First-principles data

amorphous In2O3, O atom (bonded to 3 In at 2.03 to 2.24 Å), quenched sample no. 6, free of defects; r²SCAN with semicore states (remark: such values missed their lab check; a learned potential made the glass); C_Q(¹⁷O) -5.05 MHz
Cs (single atom) / free-standing pristine 1L GaSe; rev-vdW-DF2 on r²SCAN+rVV10 geometries (remark: not checked against measurements; may not be converged); penetration barrier through the sheet from the landing site 4.49 eV